crystal & symmetry & functional & energy relative to the I41md structure [meV/atom] \\
\hline
NbP (niobium phosphide) & P$\bar{6}$m2 & PET-OMAD-S (machine-learned potential) & 4.98 \\